Within HSE06 on r2SCAN geometries, an In atom (bonded to 4 O; 3.96 Å from the defect) at an O vacancy holding one H (charge -1; as H on metal; the missing O was bonded to 2 Ga and 1 Zn; nearest metals Zn at 1.5 Å, Ga at 1.7 Å, Ga at 2.1 Å, In at 3.3 Å and In at 3.8 Å) in amorphous InGaZnO4 of low density (5.24 g/cm³) (remark: such values missed their lab check, which had only other elements; a learned potential made the glass; metals trap two of the electrons, and in HSE06 such forms are almost never as stable as charge +1) is found to have a quadrupole coupling C_Q of ¹¹⁵In of 374 MHz.

Within r2SCAN + T-matrix and Boltzmann transport, an Er substitutional on Ga (Er_{Ga}) in wurtzite GaN (P63mc) (neutral defects, 1 × 10²⁰ cm⁻³, directionally averaged) (remark: this method missed its lab check) is found to have a lattice thermal conductivity at 300 K (with only the defect's mass change) of 123 W/(m K) and a lattice thermal conductivity at 300 K (with only the defect's force-constant change) of 142 W/(m K).

A Mn substitutional on Zr (Mn_{Zr}) in B1 ZrN was studied in DFT-PBEsol (remark: not checked against measurements), where its relaxation volume equals -2.4 Å³, its local moment on the solute equals 3.8 μB, its change in the total moment from the defect equals 4.0 μB, its slope of the formation energy with tensile biaxial strain in the (001) plane equals 64 meV/% and its slope of the formation energy with tensile strain under uniaxial stress along [100] equals 27 meV/%.

Within LAK + Boltzmann transport with a constant mean free path, Ga3 Ti2 (P4/m) (r2SCAN-optimized geometry) (remark: not checked against measurements) is found to have a transverse orbital magnetoresistance Δρ/ρ (averaged over three axes, with field times mean free path at 100 T nm) of 1.9 %, a transverse orbital magnetoresistance Δρ/ρ (averaged over three axes, with field times mean free path at 1000 T nm) of 55 %, a longitudinal orbital magnetoresistance Δρ/ρ (averaged over three axes, with field times mean free path at 100 T nm) of 0.70 % and a longitudinal orbital magnetoresistance Δρ/ρ (averaged over three axes, with field times mean free path at 1000 T nm) of 18 %.

Within r2SCAN molecular dynamics, the C knock-on in C1 Si1 (P63mc) (4H polytype, on one of the polytype's inequivalent sites, bonded to 4 Si, 192-atom cell at 0 K, kicked about 3° off [11-20], 36° from pointing at a bonded neighbour, on a line that passes 0.2 Å from the C atom 3.1 Å ahead, one trajectory after a recoil of 20.6 eV) is found to have a distance of the struck atom from its site (at 271.43 fs) of 2.39 Å.

Within r2SCAN+rVV10, AlN:Mg,Sn (4.17 and 4.17 cat%, respectively), layered hexagonal structure with the layers fixed flat (relaxed lattice parameters and positions (zero stress), one Al44Mg2Sn2N48 SQS, no configurational averaging) is found to have a volume per cation site of 19.92 Å³ and a c/a ratio of 1.263.

Within rev-vdW-DF2//r2SCAN+rVV10, the reaction Ta-O-H* + Hf(NMe2)4 → Ta-O-Hf(NMe2)3* + HNMe2 (next cycle's ligand exchange; following O-H* + TaCl5 → O-TaCl4* + HCl and then O-TaCl4* + H2O → O-TaCl3(OH)* + HCl and then O-TaCl3(OH)* + H2O → O-TaCl2(OH)2* + HCl and then O-TaCl2(OH)2* + H2O → O-TaCl(OH)3* + HCl and then O-TaCl(OH)3* + H2O → O-Ta(OH)4* + HCl; the grafted Ta is bonded to one O and one OH of the surface) on α-cristobalite SiO2(101) surface with a single-silanol density of 4.9 nm⁻² (surface supercell of 1.63 nm²) (remark: not checked against measurements) is found to have a reaction energy (from the separated reactants to the separated products) of -1.54 eV, a reaction energy (from the separated reactants to the adsorbed products, before desorption) of -2.23 eV and a desorption energy of the gaseous product of 0.70 eV.

Within CCSD(T) with measured sublimation enthalpies and rev-vdW-DF2's formation energy of the solid, the reaction 2 Al(CH3CH(CH2)CH3)3(g) + RhCp(CO)2(g) → RhAl(s) + AlCp(g) + 6 CH3C(CH2)CH3(g) + 2 CO(g) + 3 H2(g) is found to have a reaction enthalpy at 298 K of 3.10 eV.

the gas-phase bond fission of ScH2(OH) yielding ScH(OH) + H was studied in ωB97M-V//ωB97X-D3(BJ) (remark: not checked against measurements), where its bond dissociation energy at 0 K equals 3.09 eV.

(La + F)-doped rutile TiO2 (8-f.u. cell, 1 Ti replaced with La, 1 O replaced with F) (lowest-energy arrangement identified, zero stress, space group P1, ideal rutile cell setting with a ≤ b) was studied in PBEsol on r2SCAN+rVV10 geometries (remark: this method missed its lab check; the rutile cell is partly reconstructed), where its optical permittivity along a equals 5.48, its optical permittivity along b equals 5.46 and its optical permittivity along c equals 6.30.

Within harmonic transition-state theory on optB88-vdW//rev-vdW-DF2, the reaction EtCpH* → (EtCp)* + H* on Si-terminated IrSi(011) (axes b < a < c) (EtCpH: 1-ethylcyclopentadiene) (remark: the same calculation in rev-vdW-DF2 missed its lab check on barriers) is found to have a log10 of the forward rate constant in s⁻¹ (200 °C) of 5.6, a log10 of the forward rate constant in s⁻¹ (300 °C) of 6.9, a log10 of the forward rate constant in s⁻¹ (400 °C) of 7.9, a log10 of the backward rate constant in s⁻¹ (300 °C, per site at unit coverages) of 8.0 and a log10 of the reaction probability per collision from the gas (300 °C) of 0.0.

The reaction Hf* + 4 F* + 2 HCOOH(g) → Hf vacancy + HfF2(HCOO)2(g) + 2 HF(g) at a top Hf atom (originally bonded to already come out onto the surface, 6.3 Å from its site, and has 6 F) on fluorine-terminated m-HfO2(-111) with a F surface density of 18.3 nm⁻² (reconstructed surface, 1.31 nm² cell) was studied in ωB97M-V//r2SCAN+rVV10 (remark: r2SCAN+rVV10 missed its lab check on which materials etch; the surface has many rebuilt forms, and lower ones may exist; the surface is metastable, as it has a lower form), where its overall reaction energy per atom removed equals 3.17 eV.

O⁺ fragment ion production via e⁻ + RuO2H → Ru(O)H + O⁺ + 2e⁻ in the gas phase was studied in r2SCAN-D4//ωB97X-D3(BJ) (remark: not checked against measurements), where its thermochemical threshold energy at 0 K equals 19.09 eV.

Within r2SCAN+rVV10, a F substitutional on S (F_{S}) in wurtzite CdS (P63mc) is found to have a Bader charge of the F atom (defect charge +1) of -0.79 e and a Bader charge of the F atom (defect charge -1) of -0.81 e.

Within DFT (LDA), Ce-doped m-Hf0.5Zr0.5O2 (P21/c), 6.25 cat% Ce (Hf15Zr15Ce2O64 SQS supercell, one configuration, matched to the polar phase's (001) plane at +3% biaxial strain, own lowest-energy orientation) (remark: not checked against measurements) is found to have a mean static permittivity (at fixed strain) of 19.6, a static permittivity normal to the film (at fixed strain, with its long axis in the film's plane and its twofold axis in the film's plane) of 21.8, a mean optical permittivity of 5.26, a lowest principal static permittivity (at fixed strain) of 16.8, a middle principal static permittivity (at fixed strain) of 20.2 and a highest principal static permittivity (at fixed strain) of 21.8.

Within RPBE//rev-vdW-DF2, Ni(tmeda) adsorbed on Ni/Si-terminated NiSi(111) (tmeda: tetramethylethylenediamine) (remark: the same calculation in rev-vdW-DF2 missed its lab check) is found to have a formation energy (against Ni(s), CH4(g), NH3(g) and H2(g)) of 6.15 eV.

Within CCSD(T)//ωB97X-D3(BJ), the gas-phase dissociative electron attachment e⁻ + Te(NHMe)2 → Te(NHMe)⁻ + NHMe (remark: not checked against measurements) is found to have a thermochemical threshold energy at 0 K of 0.48 eV.

Within scalar-relativistic ωB97M-V, a single gas-phase pair of neutral La and Bi atoms (lowest-energy state found, zero impact parameter, as a function of c.m. collision energy) (remark: not checked against measurements; lacks spin-orbit coupling, which matters here) is found to have a distance of closest approach (at 1 eV) of 2.258 Å, a distance of closest approach (at 3 eV) of 2.159 Å, a distance of closest approach (at 10 eV) of 1.955 Å, a distance of closest approach (at 30 eV) of 1.690 Å and a distance of closest approach (at 100 eV) of 1.354 Å.

an intact H2 molecule in the interstitial space of amorphous In–Ga–Zn oxide (In/Ga/Zn = 1/2/1) (E_F at the CBM, relative to H2 gas) was studied in HISS (remark: a learned potential made the glass; not checked against measurements), where its standard deviation over sites beside voids of the formation energy (charge 0, where H2 stays whole) equals 0.09 eV.

gaseous GaH(NMe2)2 (name: bis(dimethylamido)hydridogallium) was studied in r2SCAN-D4//ωB97X-D3(BJ) (remark: not checked against measurements), where its adiabatic ionization energy equals 7.16 eV.

Within ωB97M-V//ωB97X-D3(BJ), the gas-phase dissociative electron attachment e⁻ + C5Me5H → C5Me5⁻ + H (parent molecule: pentamethylcyclopentadiene) (remark: not checked against measurements) is found to have a thermochemical threshold energy at 0 K of 2.02 eV.

B at an interstitial site (B_{i}) in zinc-blende GaAs (F-43m) (defect charge +1, concentration 1e20 cm⁻³, carrier-phonon scattering not included) was studied in r2SCAN + T-matrix and Boltzmann transport (remark: this method missed its lab check on dopants that give free carriers; the defect's scattering is probably a little low), where its lattice thermal conductivity at 300 K (free paths limited by boundaries to 20 nm) equals 5.14 W/(m K), its lattice thermal conductivity at 300 K (free paths limited by boundaries to 100 nm) equals 9.22 W/(m K) and its lattice thermal conductivity at 300 K (free paths limited by boundaries to 1000 nm) equals 14.9 W/(m K).

the reaction MoCl5(g) + Si2Cl6(g) + 11/2 H2(g) → MoSi2(s) + 11 HCl(g) was studied in optB88-vdW//rev-vdW-DF2 (remark: this method missed its lab check, putting depositions too far uphill), where its electronic reaction energy equals 4.56 eV, its reaction free energy with each gas at 1 bar (200 °C) equals 2.15 eV, its reaction free energy with each gas at 1 bar (300 °C) equals 1.65 eV and its reaction free energy with each gas at 1 bar (400 °C) equals 1.16 eV.

Ca2 In1 Pt2 (C2/c) (r2SCAN-optimized geometry with lattice parameters b < c < a) was studied in HSE06 + Boltzmann transport with a constant mean free path (remark: the same calculation in r2SCAN missed its lab check; the mean Hall coefficient's sign depends on the scattering that is assumed), where its ordinary weak-field Hall coefficient at 295 K (negative if electron-like) (averaged over directions) equals 4.05 ×10⁻¹⁰ m³/C.

S-site-doped 2H-MoS2 (P63/mmc) with an atomic ratio P/(S + P) of 2.08% (7.7×10²⁰ cm⁻³) (layered bulk, periodic dopants (q = 0), undoped r2SCAN+rVV10 cell, w/o SOC) was studied in TASK on r2SCAN+rVV10 geometries (remark: not checked against measurements), where its band velocity relative to the undoped band's (corrected for the array's band folding, at the Fermi surface) equals 0.96, its spectral weight kept by the unfolded band (at the Fermi surface) equals 81 %, its share of the band on P (at the Fermi surface) equals 6.7 % and its share of the band on the replaced atom before doping (at the Fermi surface) equals 0.7 %.

Within r2SCAN+rVV10, wurtzite-structure Al0.75Sc0.25N with 6.25% cation-site occupancy by zirconium and 2.08% charge-compensating metal-site vacancies ((0001) film, +1% epitaxial strain, one Al32Sc12Zr3N48 SQS supercell) (remark: not checked against measurements) is found to have a static permittivity perpendicular to c (at fixed strain) of 9.79 and a static permittivity along c (at fixed strain) of 15.76.

Si(NCO)4 adsorbed on clean Mo(110) (A = 1.12 nm², P = 10 Pa) was studied in transition-state theory on optB88-vdW//r2SCAN+rVV10 (remark: not checked against measurements), where its log10 of the equilibrium fractional coverage by the intact molecule, ignoring reactions (250 °C) equals 0.0.

Within RPBE on rescaled r2SCAN geometries, a free-standing (0001) slab, 1.75 nm thick, of Mo1 P1 (P-6m2) (11 atomic layers, Mo-terminated on both sides, ordered O adlayer of 5.5 atoms/nm² on the top surface, T = 300 K, transport along [11-20]) (remark: not checked against measurements) is found to have a ballistic conductance per width (Fermi level shifted by -0.2 eV) of 11.7 G₀/nm, a ballistic conductance per width (Fermi level shifted by -0.1 eV) of 11.4 G₀/nm, a ballistic conductance per width (Fermi level shifted by +0.1 eV) of 11.6 G₀/nm and a ballistic conductance per width (Fermi level shifted by +0.2 eV) of 11.2 G₀/nm.

Within r2SCAN-D4//PBE0-D3(BJ), the gas-phase reaction InH2(nPr) → InH3 + propene (remark: not checked against measurements) is found to have a reaction enthalpy at 298 K of 92.1 kJ/mol.

Within r2SCAN ΔSCF on r2SCAN+rVV10 geometries, a C atom (in C3NiO3; bonded to O and Ni) of reacted Ni(CO)4 (split into C3NiO3 (on Al and Ni) and CO (on Ni)) on clean (110)-oriented NiAl surface (adsorbed at an areal density of 1.08/nm²) (remark: not checked against measurements; other products may be lower) is found to have a core-level C 1s binding-energy shift (relative to C bonded to O and Ni in gaseous Ni(CO)4, after adding the adsorbate-free surface's work function) of -3.06 eV, an initial-state part of the C 1s shift (relative to C bonded to O and Ni in gaseous Ni(CO)4, after adding the adsorbate-free surface's work function) of -0.03 eV and a final-state (screening) part of the C 1s shift (relative to C bonded to O and Ni in gaseous Ni(CO)4, after adding the adsorbate-free surface's work function) of -3.03 eV.

polar Pca2₁ ZrO2 with cation-site fractions of 3.12% Y and 3.12% Nb (zero external stress, single Zr30YNbO64 SQS cell, concerted ferroelectric switching via tetragonal geometry) was studied in r2SCAN+rVV10, where its mean travel of the anions relative to the cations equals 0.573 Å and its effective charge of an anion over its travel equals -1.97 e.

An N atom (bonded to N and O, and to Ti of the surface) of intact adsorbed N2O on clean (100)-oriented TiN surface (adsorbed at an areal density of 0.86/nm²) was studied in PBEsol ΔSCF on r2SCAN+rVV10 geometries (remark: its lab check passed, but had no case like this; at best metastable, as a reacted form is lower), where its core-level N 1s binding energy (from the Fermi level, calibrated to one measured line) equals 401.21 eV and its core-level N 1s binding-energy shift (relative to the substrate's own line) equals 3.78 eV.